Rb4PtAs2 [R-3m], at 3 GPa
functional: r²SCAN
volumetric change: -12.96 %

C4H6Cl10Ge4 [#2]
functional: rVV10
heat of formation: -0.61 eV atom⁻¹

NbZrC2 [#123]
functional: r²SCAN
crystal density: 7.147 g cm⁻³
avg. NN distance rNN: 2.290 Å
unit cell dimension a: 3.250 Å
cell length c: 4.579 Å
average Zr-site bond length (6 nearest neighbors): 2.295 Å

Na2Li2TiS2O2 [C2/m]
functional: GGA-PBEsol
volume per atom: 13.6 Å^3/atom

RuCoNi2 [Imm2], +0.75% uniaxial strain along [001]
functional: PET-OMat-S (machine-learned potential)
total energy per atom referenced to zero strain: 0.473 meV atom⁻¹
longitudinal stress in uniaxial tension (+) or compression (−): 1.784 GPa

AlAgGeO4 [#82], (001) biaxial strain, ε = -1.2%
functional: r²SCAN
volume per atom: 14.2 Å^3/atom

KCN5O2 [#9]
functional: TASK
calculated smallest direct gap: 3.460 eV

SnSe [P21/m], -3% uniaxial strain along [100], other dimensions held
functional: HISS+SOC
electron effective mass: 0.21 m₀

Ti2CSb [#194]
functional: AM05
density of states within about 0.2 eV of the Fermi energy: 0.660 states/eV per atom

fluorite calcium fluoride, (110) biaxial strain, ε = +1.5%
functional: SCAN+rVV10
electron effective mass: 0.56 m₀

AlNi3S4 [#121]
functional: PBEsol+DMFT
largest long-lived d-shell local moment in the paramagnetic state: 0.293 μ_B
max. d-shell μ_inst: 1.104 μ_B
mass enhancement m*/m: 1.673

FeScBa2O6 [#123], ordered P4/mmm structure with 67% unlike-atom pairs
functional: TASK
total magnetic moment per atom: 0.35 μB/atom

LaLuAl2O6 [P-3m1]
functional: r²SCAN
electron effective mass: 0.40 m₀

SnBiPS6 [#146], (0001) biaxial strain, ε = +1.5%
functional: r2SCAN+D3(BJ)
out-of-plane strain ε⊥ for the (0001) orientation: -1.763 %

Pd2IrGe4 [#2]
functional: GGA-PBEsol
remark: doubtful: it relaxed to a cell whose proportions differ from the given one's by over 8%
heat of formation: -0.36 eV atom⁻¹

In3Ga4AlAs8 [Pm]
functional: WC
remark: doubtful: it includes the strain energy of another functional's geometry
heat of formation: -0.26 eV atom⁻¹

Pt5Zn3 [Cmmm]
functional: HSE
density of states within about 0.2 eV of the Fermi energy: 0.362 states/eV per atom

Pd6FeMg [#65]
functional: r²SCAN
density of states within about 0.4 eV of the Fermi energy: 0.738 states/eV per atom
spin polarisation near the Fermi level: -32.31 %
largest atomic spin magnetic moment: 3.531 μ_B
energy relative to the I4mm ordering: 0.977 meV atom⁻¹

CoTa [#11]
functional: r2SCAN+rVV10
heat of formation: -0.15 eV atom⁻¹

Sc2Na2As2O [#139], [001] axis strained uniaxially by +1.2%
functional: GGA-PBEsol
calculated E_gap: 0.00 eV

Al5GaInP7 [#160]
functional: PET-OMAD-S (machine-learned potential)
volume per atom: 21.1 Å^3/atom

GaV3C [#221]
functional: PET-OMat-S (machine-learned potential)
softest optical mode frequency at q = 0 (negative if unstable): 177.8 1/cm

ZnHg3Se2Te2 [#160]
functional: GGA-PBEsol
softest optical mode frequency at q = 0 (negative if unstable): 20.06 1/cm

Cu2AgFrS2 [#15], ordered P-1 structure
functional: GGA-PBEsol
volume per atom: 28.4 Å^3/atom

Ag7AuGa2Sb [Cm]
functional: r²SCAN
unit cell dimension a: 14.62 Å
b-axis length: 4.182 Å
cell length c: 6.744 Å
crystal density: 10.26 g cm⁻³
avg. NN distance rNN: 2.780 Å
conventional unit-cell parameter β: 107.8 deg

PdZr6Se2 [#189]
functional: N12
heat of formation: -0.73 eV atom⁻¹

EuCo4P3 [P4/mmm], +2% biaxial strain in the (001) plane, other dimensions held
functional: r²SCAN
density of states within about 0.2 eV of the Fermi energy: 0.526 states/eV per atom
spin polarisation near the Fermi level: 19.63 %
largest atomic spin magnetic moment: 6.802 μ_B
total energy per atom referenced to zero strain: 13.14 meV atom⁻¹
average of the two in-plane principal stresses (tension taken as positive): 7.272 GPa

Zn3Pt2Ce [#191], (0001) biaxial strain, ε = -1%
functional: GGA-PBEsol
remark: doubtful
density of states within about 0.2 eV of the Fermi energy: 1.356 states/eV per atom

AlB2-type titanium diboride [#191], [11-20] axis strained uniaxially by +1.2%
functional: rSCAN
calculated E_gap: 0.00 eV
experimental value: unstrained TiB2 (P6/mmm): band gap = 0 eV (a metal, no gap)

InAl3BSb5 [R3m]
functional: LDA
density of states within about 0.2 eV of the Fermi energy: 0.045 states/eV per atom

Mn2ScB6 [#71]
functional: GGA-PBEsol
heat of formation: -0.59 eV atom⁻¹

MoNb5 [#164]
functional: MACE-MPA-0 (machine-learned potential)
softest optical mode frequency at q = 0 (negative if unstable): 139.4 1/cm